Simulation summary

Formula & Space group & Case & Functional & Remark & Result \\
\hline
rutile GeO₂ & #136 & Rh_Ge, charge +1, spin 1, about D2h symmetry, nucleus: Ge with 6 O at 1.85 to 1.90 Å, 3.47 Å from the atom with the most spin, mean of 4 alike & DD-PBE0 on HSE06 geometries & - & C_Q(⁷³Ge) 15.8 MHz; site spin magnetisation (Voronoi-cell integration) 0.000 electrons \\
amorphous gallium zinc oxide (1:5 Ga:Zn) with one O replaced by F & - & - & HISS & a learned potential made the glass; not checked against measurements & SD over sites of the energy of incorporation from ½F₂ into an existing oxygen vacancy (charge 0 before, +1 after, Fermi level at the conduction band edge) 0.35 eV \\
Ru at the Σ9 (114)[1-10] symmetric tilt grain boundary in fcc Rh & - & 0.82 solute atoms per nm² & r2SCAN & this method missed its lab check & minimum segregation energy over all sites, relative to the most stable bulk Rh site (negative if bound) -0.06 eV \\
alpha-Al2O3 & R-3c & vanadium (V, which isn't a vacancy) on Al's site, in its lowest form at each charge & r2SCAN & the supercell may bias an open shell's anisotropy; not checked against measurements & dΔE_f/dε for (001) in-plane biaxial strain (positive in tension), q = -1, ε_F = 0 at the VBM -274 meV/%; strain derivative of the defect formation energy under uniaxial tension along [100], charge state -1, Fermi level at the VBM -97 meV/% \\